{"formula": "ScZr2N3", "sg": "#71", "case": "spin-orbit: if heavy", "xc": "r2SCAN with the coupling to phonons", "electronic heat capacity coefficient calculated with r2SCAN, after any correction for spin-orbit interaction [mJ/(mol K²)]": 5.38}
{"formula": "SrLu2O4", "sg": "#63", "case": "(110) surface plane", "xc": "r2SCAN meta-GGA", "surface energy per unit area [J/m2]": 1.27}
{"formula": "LiZnInF6", "sg": "#150", "xc": "r2SCAN meta-GGA", "formation enthalpy [eV per atom]": -2.80}
{"formula": "BaAgGe", "sg": "#44", "xc": "r2SCAN meta-GGA", "calculated band-gap energy [eV]": 0.00}